Simulation summary

With PBEsol on HSE06 geometries, we obtain for Sn on Si's site next to interstitial C in diamond cubic Si (Fd-3m) (charge +1, spin 1/2, about Cs symmetry, nucleus: Si with 1 C at 1.83 Å, 3 Si at 2.33 to 2.65 Å and 1 Sn at 2.70 Å, 1.83 Å from the atom with the most spin) (remark: sensitive to the k-mesh; rough, as it's sensitive to the k-mesh; the isotropic part lacks core polarization) an isotropic hyperfine interaction with the ²⁹Si nucleus of 11.3 MHz and an anisotropic part b of the silicon-29 hyperfine interaction (where A∥ = a + 2b) of 0.26 MHz.